Computed values

When polar orthorhombic Hf$_{0.5}$Zr$_{0.5}$O$_2$ (space group 29) with cation-site Y at 12.5% and compensating O vacancies on 3.12% of the O sublattice ((001) film, 0% biaxial strain, one Hf$_{14}$Zr$_{14}$Y$_4$O$_{62}$ SQS) is calculated with r²SCAN+rVV10, the ⟨δ$_{polar}$⟩ of the anions from fluorite sites is 0.236 Å.

We ran harmonic transition-state theory on r²SCAN+rVV10//rev-vdW-DF2 on the formation of acac* and Si(CH$_3$)$_3$* from Si(CH$_3$)$_3$(OC(CH$_3$)(CHC(CH$_3$)(O)))* on the (111) surface of copper (acac: acetylacetonate) (remark: the same calculation in rev-vdW-DF2 missed its lab check on barriers) and found that its base-10 logarithm of the forward reaction rate constant in s⁻¹ at 200 °C is -2.7, its base-10 logarithm of the forward reaction rate constant in s⁻¹ at 300 °C is -0.1, its base-10 logarithm of the forward reaction rate constant in s⁻¹ at 400 °C is 1.8, its log10 of the reverse reaction rate per site in s⁻¹ at unit coverages and 300 °C is 1.1 and its log10 of the reaction probability per gas-surface collision at 300 °C is -7.3.

We ran r²SCAN+rVV10 on the etch step (*O)2SiF2 + HF(g) + NH3(g) → (*O)SiF3 + *OH + NH3(g) (HF breaking the Si-O back bond, with NH3 as the proton's relay; once the site has reacted with 1 HF) on α-cristobalite SiO2(101) with 4.9 NH2 per nm² (1.63 nm² cell) (remark: the surface is metastable, as it has a lower form) and found that its ZPE correction to the coadsorption energy of both molecules before reaction is 0.15 eV.

When Bi on As's site at the Ga core of the Lomer edge dislocation in GaAs in F-43m (Burgers vector 1/2⟨110⟩, line along ⟨110⟩, glide plane (001), core structure: 5/7 ring, one defect per 16.0 Å of line) is calculated with HSE06 on r²SCAN geometries (remark: the same calculation in r2SCAN missed its lab check in Si; the crystal between the cell's cores is strongly sheared), the E$_b$ to the dislocation (E$_b$ > 0 attractive), E$_F$ − E$_{VBM}$ = 0.28 eV is 1.07 eV and the E$_b$ to the dislocation (E$_b$ > 0 attractive), E$_F$ − E$_{VBM}$ = 0.69 eV is 1.07 eV.

When the band of the antisymmetric W-C stretch of C bonded to O and W (one mode per cell) at the reacting site after the step W(CO)6 → W(CO)5* + CO* on clean Ru(0001) surface (simulation cell of 1.0 nm²) is calculated with r²SCAN+rVV10 (remark: the product may have lower forms), the bond length averaged over the stretching bonds is 2.034 Å, the Cartesian force constant of the bonded pair projected onto the bond axis is 8.7 eV/Å² and the contrib. of named motion to band is 72 %.

We ran r²SCAN on an O atom (bonded to 3 Ga; 2.49 Å from the defect) at an O vacancy holding one H (charge +1; as H on metal; the missing O was bonded to 1 In and 2 Ga; nearest metals Ga at 1.7 Å, In at 2.2 Å, Ga at 2.8 Å, Ga at 3.0 Å and Ga at 3.3 Å) in amorphous oxide of In and Ga in the atomic ratio 1:5 (remark: not checked against measurements; a learned potential made the glass; includes a lasting rearrangement of the glass; without the cell's charged background, about 0.2 eV higher per unit of positive charge; with the core hole its sign may differ) and found that its O 1s binding energy shift without final-state effects, relative to the O average in the defect-free film is 0.36 eV and its initial-state ΔBE(O 1s) vs. the same atom without the defect is 0.12 eV.

We ran BEEF-vdW on rev-vdW-DF2 geometries on an ordered monolayer of the thiol C8H18S (R-SH → RS* + H*, R = octyl, H* on a surface anion) on bare hexagonal La$_2$O$_3$(0001) (remark: not checked against measurements; a small difference, which magnifies errors; at one density or more, includes a rearrangement of the surface) and found that its incremental reaction energy per added molecule (2.99 → 3.74 nm⁻², negative if exothermic) is -2.5 eV and its incremental reaction energy per added molecule (3.74 → 4.99 nm⁻², negative if exothermic) is 1.9 eV.

When the reaction Ta((CH3)3CN)(N(CH3)2)3* → Ta(N(CH3)2)3* + (CH3)3CN* on N-terminated ε-TaN(10-11) is calculated with rev-vdW-DF2 (remark: a much lower path may exist), the Ta-N bond length in the transition state (breaking bond) is 2.70 Å, the abs(ν$_{imag}$) at the TS, rigid slab is 69 1/cm, the net charge on the adsorbate at the saddle point (Bader partitioning) is -0.21 e and the zero-point energy contribution to the forward activation barrier is -0.06 eV.

When a Zn atom (bonded to 4 O at 1.93 to 2.00 Å) in amorphous oxide of In and Zn in the atomic ratio 1:3 (defect-free quenched configuration #7) is calculated with LAK on r²SCAN geometries (remark: such values missed their lab check; a learned potential made the glass), the zinc-67 quadrupolar coupling C_Q is 17.6 MHz.

We ran harmonic transition-state theory on rev-vdW-DF2 on the reaction CCHCH2CHCCHCO* → CHCCHCH2CHC* + CO* on Pt(111) (remark: this method missed its lab check on barriers) and found that its base-10 logarithm of the forward reaction rate constant in s⁻¹ at 200 °C is 2.6, its base-10 logarithm of the forward reaction rate constant in s⁻¹ at 300 °C is 4.6, its base-10 logarithm of the forward reaction rate constant in s⁻¹ at 400 °C is 6.0 and its log10 of the reverse reaction rate per site in s⁻¹ at unit coverages and 300 °C is 1.0.

When the gas-phase abstraction Ru(C2H5)Cp(CO)2 + O → Ru(C2H4)Cp(CO)2 + OH is calculated with transition-state theory with Eckart tunneling on ωB97M-V//ωB97X-D3(BJ) (remark: not checked against measurements), the log₁₀[k$_∞$(100 °C)/(cm³ molec⁻¹ s⁻¹)] is -13.0, the log₁₀[k$_∞$(200 °C)/(cm³ molec⁻¹ s⁻¹)] is -12.9, the log₁₀[k$_∞$(300 °C)/(cm³ molec⁻¹ s⁻¹)] is -12.7 and the log₁₀[k$_∞$(400 °C)/(cm³ molec⁻¹ s⁻¹)] is -12.6.

When N on S's site next to O on S's site in 2H-MoS2 in P63/mmc (2H polytype, at the measured lattice, charge -1, C3v symmetry, atom: the defect's O, with 3 Mo and 1 N as neighbours) is calculated with r²SCAN, the Einstein frequency along the stiffest axis (all other atoms fixed) is 584 1/cm, the middle principal Einstein frequency of the atom with the rest of the lattice held fixed is 430 1/cm and the Einstein-oscillator wavenumber ν̃_E for one atom vibrating along its axis of smallest force constant in an otherwise rigid lattice is 428 1/cm.